AlB2-type ZrB2, under +2.25% shear between [11-20] and [1-100]; HSE06 hybrid DFT; lowest optical phonon at the zone centre (negative if imaginary) 460.0 cm⁻¹